Computed values

Within r2SCAN + SOC, K2Ni12As7 (space group P-6) (r2SCAN structure) is found to have a Fermi velocity averaged over the Fermi surface of 2.63 ×10⁵ m/s.
Within DD-PBE0 on HSE06 geometries, the point defect W_Si in 4H-silicon carbide (space group P6_3mc) (4H polytype, charge +1, spin 1/2, on the quasi-cubic site of Si, about Cs symmetry, nucleus: Si with 4 C at 1.87 to 1.90 Å, 3.09 Å from the atom with the most spin) (remark: the isotropic part lacks core polarization) is found to have an isotropic hyperfine constant a(²⁹Si) of -71.5 MHz and a b(²⁹Si) (A∥ = a + 2b) of -3.88 MHz.
an isolated pair of neutral Br and Ru atoms (lowest electronic state found, head-on collision, by centre-of-mass energy) was studied in scalar-relativistic r2SCAN (remark: not checked against measurements), where its closest-approach distance at 1000 eV equals 0.639 angstrom and its closest-approach distance at 3000 eV equals 0.4607 angstrom.
An O atom (bonded to 1 In and 2 Ga; 3.18 Å from the defect) at an O vacancy (charge +2; the missing O was bonded to 3 Ga; nearest metals Ga at 1.9 Å, Ga at 1.9 Å, Ga at 2.4 Å, Zn at 2.7 Å and Zn at 3.1 Å) in a-InGaZnO (In:Ga:Zn = 1:3:2) was studied in HSE06 on r2SCAN geometries (remark: such values missed their lab check; a learned potential made the glass), where its C_Q(¹⁷O) equals 5.96 MHz.
the initially bare amorphous Al2O3 surface after substitution of 2 F for each of 9.9 O atoms per nm² (cell area 1.11 nm²) was studied in HSE06//r2SCAN+rVV10 (remark: a rebuilt layer, which a real surface needn't reach; one patch of a glass that a learned potential made; the slab may be too thin), where its vacuum level offset between the modified and unmodified surfaces (modified minus unmodified), referenced to the bulk-like region of the slab equals 1.83 eV.
Within LAK with a full core hole on r2SCAN geometries, an O atom (neighbours Ga at 1.85 Å (which has 4 O), Ga at 1.99 Å (5 O), In at 2.24 Å (6 O), In at 2.47 Å (6 O); 2.54 Å from the defect) at an O vacancy (charge +2; the missing O was bonded to 1 In and 2 Ga; nearest metals Ga at 2.1 Å, In at 2.4 Å, Ga at 2.5 Å, Ga at 3.2 Å and Ga at 3.4 Å) in amorphous In-Ga-Zn oxide (In:Ga:Zn = 1:2:1) (1 eV broadening, energy scale calibrated to ZnO's measured peak) (remark: such values missed their lab check; a learned potential made the glass) is found to have an E_onset (O K-edge, σ = 0.25 Mb) of 532.18 eV, a normalized first moment of the O K-edge XAS spectrum over 528–548 eV of 538.49 eV, an O K-edge NEXAFS peak position (1st of 2) of 533.5 eV and a position of the 2nd of 2 oxygen K-edge absorption peaks of 539.1 eV.
the formation of Al(C2H5)2* and C2H5* from Al(C2H5)3* on the Al-terminated (100) face of RuAl precoated with aluminum at 14.9 at./nm² (A = 1.07 nm²) was studied in optB88-vdW//rev-vdW-DF2 (remark: the same calculation in rev-vdW-DF2 missed its lab check on clean surfaces' barriers; an adsorbed state may be short-lived; the layer is metastable; no saddle, as the path falls straight to the products; the top lies below the separated reactants or products), where its peak energy of the proposed reaction pathway with respect to the adsorbed reactant equals -0.04 eV.
a parallel bilayer of MoSe2 sliding from AbA BcB to AbA CaC stacking (at +2% biaxial strain, sites lettered from the bottom, anions in capitals) was studied in LDA (remark: not checked against measurements), where its lattice constant (fixed at the monolayer value under this strain) equals 3.309 angstrom, its change in the electrostatic potential step (top vacuum minus bottom vacuum) equals 159.1 mV, its switchable out-of-plane polarization P_2D (half the absolute change in dipole per area) equals 0.704 pC/m, its energy barrier to lateral sliding of the layers equals 22.75 meV per unit cell, its interlayer slip barrier per unit interface area equals 2.399 meV/Å^2 and its ideal interlayer shear strength equals 643 MPa.
Within scalar-relativistic PBE0, the Na + I system (two neutral atoms in free space) (lowest-energy state found, with respect to the isolated atoms) (remark: not checked against measurements) is found to have an interatomic potential at 0.2 Å of 10331.3 eV, an interatomic potential at 0.25 Å of 6369.9 eV, an interatomic potential at 0.3 Å of 4233.6 eV, an interatomic potential at 0.35 Å of 2955.3 eV, an interatomic potential at 0.4 Å of 2101.4 eV and an interatomic potential at 0.45 Å of 1518.2 eV.
P adlayer on the mixed Al/Ir-terminated IrAl(110) surface (A = 1.02 nm²) was studied in RPBE//rev-vdW-DF2 (remark: not checked against measurements), where its adlayer formation energy per adsorbate at 13.7/nm², with gaseous PH3 and H2 as reference states equals -0.30 eV and its adlayer formation energy per adsorbate at 15.6/nm², with gaseous PH3 and H2 as reference states equals -0.20 eV.
Within ωB97X-D3(BJ), gaseous EtCpH⁺ (doublet, cation of: 1-ethylcyclopentadiene) is found to have a shortest C–H bond length of 1.092 angstrom, a max. C-H bond distance of 1.109 angstrom, a smallest carbon-carbon bond distance of 1.395 angstrom and a longest C–C bond distance of 1.525 angstrom.
Within scalar-relativistic r2SCAN, the Ge + Pd system (two neutral atoms in free space) (most stable electronic state found) is found to have a highest occupied molecular orbital energy at a separation of 0.7 Å of -4.88 eV, a highest occupied molecular orbital energy at a separation of 0.8 Å of -5.32 eV, a highest occupied molecular orbital energy at a separation of 0.9 Å of -5.26 eV, a highest occupied molecular orbital energy at a separation of 1 Å of -4.92 eV, a highest occupied molecular orbital energy at a separation of 1.1 Å of -4.34 eV and a highest occupied molecular orbital energy at a separation of 1.2 Å of -4.13 eV.